compound  symmetry  case  functional  remark  result
Ga4Al3As7  R3  at 6 GPa  HSE06  -  electron effective mass 0.32 electron masses
Al3 Nb1 Ru4  Cmmm  +1.6% (100) biaxial strain, out-of-plane dimension fixed  rMS-RPBEl  -  density of states within about 0.2 eV of the Fermi level 0.461 states/eV per atom
Sc8Mn3SnN2  Amm2  -  PBEsol  -  formation energy -0.41 eV per atom
Na2GeMoN4  I-4  -  RPA@r2SCAN  -  formation energy -0.30 eV per atom
Sr3 Tl1  P4/mmm  in the Sr3Al lattice  LDA  -  bulk modulus 28 GPa
ordered Hg0.375Zn0.625S0.75Te0.25  P3m1  -  revPBE0  -  computed smallest direct gap 1.296 eV
Ca1 Ir1 Pt1 Sc1  Amm2  -  r²SCAN  doubtful: it relaxed to a cell whose proportions differ from the given one's by over 8%  volume 19.8 Å³ per atom
La2WO6  Pmn21  -  HSE06  -  electron effective mass 1.40 electron masses
Ge1 Ta7  I4/mmm  -  PET-OMat-S (machine-learned potential)  -  elastic constant C44 68.73 GPa; Poisson's ratio (Hill average) 0.376; longitudinal speed of sound in a polycrystal 3.934 km/s; transverse speed of sound in a polycrystal 1.752 km/s; elastic Debye temperature 224.8 K
Ba3 Nb2 O9 Sr1  P-3m1  ε_[11-20] = +2.4%, uniaxial  HSE06  -  computed smallest direct gap 4.418 eV
Al3 Rh1  P63/mmc  -  SevenNet-l3i5 (machine-learned potential)  -  bulk modulus 133 GPa
C4 N5 S3  P-1  under 1.5 GPa pressure  LDA  -  density of states within about 0.4 eV of the Fermi level 0.144 states/eV per atom
Ag1 Al1 Hg2 Se4  I-42m  -  B3PW91  -  computed band gap 1.23 eV
B1 Pt6 Zr2  Fm-3m  in the V2Pt6B lattice  r²SCAN  -  computed band gap 0.00 eV
ordered SnCd1.5Hg1.5SeTe3  P1  -  MACE-MPA-0 (machine-learned potential)  -  shear modulus (Hill average) 9.11 GPa; Young's modulus (Hill average) 24.04 GPa; Poisson's ratio (Hill average) 0.320; longitudinal speed of sound in a polycrystal 2.331 km/s; transverse speed of sound in a polycrystal 1.200 km/s; elastic Debye temperature 123.0 K
Al6 Co2 Ir1 Rh2 Ru1  Pmm2  Pmm2 ordering, 50% unlike pairs  HSE06  -  density of states within about 0.4 eV of the Fermi level 0.132 states/eV per atom